DFT results

compound & symmetry & system & method & remark & atomic spin population (Voronoi partitioning) [electrons] \\
\hline
HfO₂ & Pca2₁ & complex of N incorporated on the O sublattice and Si incorporated on the Hf sublattice, charge 0, spin 1/2, on the O site with 3 Hf at a mean 2.10 Å, about C1 symmetry, nucleus: Hf with 6 O at 2.10 to 2.22 Å and 1 N at 2.24 Å, 2.24 Å from the atom with the most spin & PBEsol on HSE06 geometries & this charge is never the stable one; the electron may be partly the host's own & -0.001 \\